DFT results

[WC] Ba2SrSi6 in R-3 (remark: doubtful: it includes the strain energy of another functional's geometry): alloy formation enthalpy from the P-3m1 parent compounds BaSi₂ and SrSi₂ = 4.788 meV per atom